Simulation summary

Al substituting for Si at the (211) twin boundary in C11b MoSi2 (solute on the Si site 2.0 Å away from the interface plane, boundary area of 0.85 nm² per solute atom) was studied in r²SCAN (remark: not checked against measurements), where its segregation energy from substitutional solution in the MoSi2 bulk (negative when the solute is bound) equals -0.02 eV.